DFT results

r2SCAN molecular dynamics run on initially bare cubic TaN(100), then modified (added F: 2.6 per nm²), recoil ejection of F from the surface, kick along the outward normal to the F atom, which has 1 F-Ta bond to the surface and is outermost, 0.77 nm² cell at 0 K (remark: not checked against measurements) finished: outward kinetic energy left to the F once it has escaped (estimated after a recoil of 8.91 eV) = 2.75 eV